crystal	symmetry	functional	colour CIELAB (L*)	colour CIELAB (a*)	colour CIELAB (b*)	colour CIELAB (C*)
PdAgAu	C2/m, #12	r2SCAN	82	0.00	5	5
Ba2AuGa4Al3	P-4m2	r2SCAN	81	-2	1	2
SrAuAs2	Cmcm, #63	r2SCAN	71	8	7	11
Pd4P	I41/a	r2SCAN	79	6	5	7
Y4AuTe2Se	P2/m, #10	r2SCAN+rVV10	62	0.00	3	3
CaCuAl	P-62m, #189	r2SCAN	82	-9	11	14
Ti8Zn	I4/mmm, #139	r2SCAN	79	0.00	4	4
Rh2FeIn	P4/mmm, #123	r2SCAN	82	1	-2	2
Zn8In	I4/mmm, #139	r2SCAN	94	7	6	10
La4Sb2O	I4/mmm, #139	r2SCAN+rVV10	65	-1	7	7
Mg2Pt3Ga	R-3m, #166	r2SCAN	82	-2	5	5
La6CoIrPt2	R3	r2SCAN	77	-2	11	11
Mg2Ti5C3	R-3m	r2SCAN	71	4	2	5
FeNi2	Immm	r2SCAN	85	0.00	2	2
SrC8	P6/mmm, #191	r2SCAN	80	2	6	6
Ni7As	Fm-3m, #225	r2SCAN	84	0.00	1	1
Pt4Au	Immm	r2SCAN	89	0.00	5	5
Ca2Ni5Si4	Fmmm, #69	r2SCAN	73	3	2	4
PdPt3Cu2	Fddd, #70	r2SCAN	86	1	4	4
BaY2Mg3	P4/mmm, #123	r2SCAN	77	0.00	-2	2
Y3PtZn3Si2	P-62m, #189	r2SCAN	74	3	1	3
YSc2Cu3	P4/mmm, #123	r2SCAN	70	-1	12	12
AgZn6Ga8	R-3, #148	r2SCAN	93	0.00	0.00	1
Hf2Al3	P4/m, #83	r2SCAN	78	0.00	3	3
La2Ag2In3	C2/m	r2SCAN	80	-1	6	6
Ca2In3Sn	Pmm2, #25	r2SCAN	84	2	2	3
TiTa5	P2_1/m, #11	r2SCAN	70	14	-1	14
SmAgPb	P6_3mc, #186	r2SCAN	78	0.00	5	5
EuCo2Ga3	Cmcm, #63	r2SCAN	77	-1	5	5
Sr2Rh6P5	I4/mmm, #139	r2SCAN	74	-1	4	4
antiperovskite Ce3AlC	-	r2SCAN	76	2	7	7
Hf3ZrPt2	P4mm, #99	r2SCAN	81	0.00	5	5